* Sn(SO₃)₂ (P2₁/c), substitutional Sb impurity at the Sn site (Sb_Sn): r2SCAN with HSE06 band edges zero-phonon line (ZPL) for electron capture at q = 0 2.28 eV, Franck–Condon relaxation energy on electron trapping by the 0 charge state 1.36 eV, average phonon energy ⟨ħω⟩ for electron trapping at a defect of charge 0 75 meV, classical ΔE_b for nonradiative electron capture at charge 0 0.16 eV, emission peak energy for radiative electron capture in charge state 0 0.92 eV, photoluminescence linewidth at 300 K for recombination of a conduction-band electron with the defect in charge state 0 0.79 eV